{"compound": "rhombohedral Ti2O3(11-20) on cubic LuPd(100)", "method": "r²SCAN+rVV10", "work of separation [J/m²]": 2.50, "shortest distance across [Å]": 2.11, "contact potential [eV]": 0.147}
{"compound": "Fm-3m Al(110) on P-3m1 ThCu2P2(0001)", "method": "r²SCAN+rVV10", "remark": "this method failed a lab check: work of separation", "work of separation [J/m²]": 1.27}
{"compound": "cubic YB6(110) on tetragonal CuInS2(110)", "method": "r²SCAN+rVV10", "remark": "this method failed a lab check: work of separation", "work of separation [J/m²]": 1.78}
{"compound": "rhombohedral AlF3(01-12) on tetragonal SnO2(100)", "method": "r²SCAN+rVV10", "work of separation [J/m²]": 1.35, "shortest distance across [Å]": 1.95, "interface dipole [eV]": 2.04}
{"compound": "monoclinic Bi2Se3O10(11-1) on cubic GaSb(110)", "method": "r²SCAN+rVV10", "work of separation [J/m²]": 0.498, "shortest distance across [Å]": 1.95, "interface dipole [eV]": 0.491}
{"compound": "Fm-3m Li2O(111) on Pnma BaCO3(001)", "method": "r²SCAN+rVV10 with HSE06 band edges", "valence offset (film less substrate) [eV]": 1.82, "conduction offset (film less substrate) [eV]": 2.22}
{"compound": "P63/mmc Ti(0001) on C2/c ZrMo2O8(20-1)", "method": "r²SCAN+rVV10", "remark": "this method failed a lab check: work of separation", "work of separation [J/m²]": 5.13}
{"compound": "cubic Pd16S7(110) on bcc W(110)", "method": "r²SCAN+rVV10", "work of separation [J/m²]": 4.28, "shortest distance across [Å]": 2.47, "contact potential [eV]": -0.172}
{"compound": "tetragonal TaAs(101) on tetragonal La2O2Te(103), coincidence cell 2", "method": "r²SCAN+rVV10", "shortest distance across [Å]": 1.89, "interface dipole [eV]": 1.64}
{"compound": "InSe(0001) (P63/mmc)/orthorhombic AlGaN2(010) [wurtzite (10-10)]", "method": "r²SCAN+rVV10 with HSE06 band edges", "valence offset (film less substrate) [eV]": 0.818, "conduction offset (film less substrate) [eV]": -2.45}
{"compound": "Fm-3m TiN(100) on Ia-3 Dy2O3(110)", "method": "r²SCAN+rVV10", "remark": "this method failed a lab check: work of separation", "work of separation [J/m²]": 1.23}
{"compound": "α-bismuth(III) arsenate", "method": "HSE06", "theoretical least direct gap [eV]": 4.95, "theoretical band gap with spin-orbit coupling [eV]": 4.31}
{"compound": "junction between In0.125Al0.125Ga0.75As and Al0.1875Ga0.8125As0.9375Sb0.0625, strained to GaAs (001)", "method": "HSE06+SOC", "electron barrier from the first layer into the second [eV]": 0.140, "hole barrier from the first layer into the second [eV]": -0.0186, "theoretical first layer's gap [eV]": 1.28, "theoretical second layer's gap [eV]": 1.40}
{"compound": "ZrSe2/WSe2 van der Waals heterostructure", "method": "HSE06 with r²SCAN's spin-orbit shift", "theoretical lower sheet's gap [eV]": 1.72, "theoretical upper sheet's gap [eV]": 1.08}
{"compound": "cubic SrS(100)/cubic BaSnO3(100), coincidence cell 2", "method": "r²SCAN+rVV10 with HSE06 band edges", "valence offset (film less substrate) [eV]": 1.68, "conduction offset (film less substrate) [eV]": 2.51}
{"compound": "Fddd TiSi2(010) on Fm-3m Co(111)", "method": "r²SCAN+rVV10", "work of separation [J/m²]": 4.01, "shortest distance across [Å]": 2.33, "contact potential [eV]": -0.578}
{"compound": "trigonal Er2O2Se(0001) on tetragonal SnO2(110), coincidence cell 3", "method": "r²SCAN+rVV10", "work of separation [J/m²]": 1.07, "shortest distance across [Å]": 2.06, "interface dipole [eV]": -1.25}
{"compound": "R-3m Sr2NBr(0001) on P63/mmc MoSe2(0001)", "method": "r²SCAN+rVV10 with HSE06 band edges", "valence offset (film less substrate) [eV]": -0.484, "conduction offset (film less substrate) [eV]": 0.993}
{"compound": "Fm-3m Xe(110) on F-43m InP(110)", "method": "r²SCAN+rVV10 with HSE06 band edges", "valence offset (film less substrate) [eV]": -3.01, "conduction offset (film less substrate) [eV]": 2.58}
{"compound": "Zn(0001) on BaF2(110) (fluorite structure)", "method": "r²SCAN+rVV10", "spacing [Å]": 2.68}
{"compound": "trigonal CaMg2N2(0001)/cubic BaSnO3(100)", "method": "r²SCAN+rVV10 with HSE06 band edges", "valence offset (film less substrate) [eV]": 2.18, "conduction offset (film less substrate) [eV]": 2.90}
{"compound": "cubic Ir(111) on trigonal SrMg2N2(0001)", "method": "r²SCAN+rVV10", "remark": "this method failed a lab check: work of separation", "work of separation [J/m²]": 1.81}
{"compound": "zinc-blende ZnTe(110)/orthorhombic BaGeO3(001)", "method": "r²SCAN+rVV10 with HSE06 band edges", "valence offset (film less substrate) [eV]": 2.83, "conduction offset (film less substrate) [eV]": -0.644}
{"compound": "L12 NbIr3(110) on perovskite YScO3(100)", "method": "r²SCAN+rVV10", "remark": "this method failed a lab check: work of separation", "work of separation [J/m²]": 2.50}
{"compound": "orthorhombic Ca3AsN(110)/trigonal ZrSe2(0001)", "method": "r²SCAN+rVV10 with HSE06 band edges", "valence offset (film less substrate) [eV]": 0.583, "conduction offset (film less substrate) [eV]": 1.37}
{"compound": "chalcopyrite ZnSnSb2(101) on tetragonal CuGaS2(101)", "method": "r²SCAN+rVV10", "work of separation [J/m²]": 0.794, "shortest distance across [Å]": 2.36, "interface dipole [eV]": -0.126}
{"compound": "fcc Ag(111) on cubic La2Hf2O7(110)", "method": "r²SCAN+rVV10", "remark": "this method failed a lab check: work of separation", "work of separation [J/m²]": 0.560}
{"compound": "cubic CaSe(100)/tetragonal BaTiO3(110)", "method": "r²SCAN+rVV10 with HSE06 band edges", "valence offset (film less substrate) [eV]": 2.45, "conduction offset (film less substrate) [eV]": 2.01}
{"compound": "Fd-3m Si(111) on P42/mmc PtS(101)", "method": "r²SCAN+rVV10", "work of separation [J/m²]": 2.17, "shortest distance across [Å]": 2.21, "interface dipole [eV]": -0.498}
{"compound": "Mo0.75W0.25Se2 on SnSe2", "method": "r²SCAN+rVV10", "binding energy [meV/Å²]": 15.1, "spacing [Å]": 3.49, "interface dipole [eV]": -0.00243}
{"compound": "1T-PtTe2(0001) on fcc Cu(100), coincidence cell 4", "method": "r²SCAN+rVV10", "work of separation [J/m²]": 1.44, "shortest distance across [Å]": 2.50, "contact potential [eV]": -0.139}
{"compound": "rhombohedral LiRhO2(0001)/rhombohedral Al2O3(01-12)", "method": "r²SCAN+rVV10 with HSE06 band edges", "valence offset (film less substrate) [eV]": 1.98, "conduction offset (film less substrate) [eV]": -2.83}